First-principles data

r2SCAN meta-GGA predicts that a neutral Ti-on-P antisite (TiP) in TiPt5P (space group P4/mmm) (28-site supercell) has a density of states N(E) averaged over approximately EF ± 0.4 eV of 0.524 states/eV per atom.